DFT results

## SrNi2Si2 [Cmcm]
r2SCAN results
reflectance (450 nm): 39 %
reflectance (550 nm): 48 %
reflectance (633 nm): 51 %
reflectance (650 nm): 50 %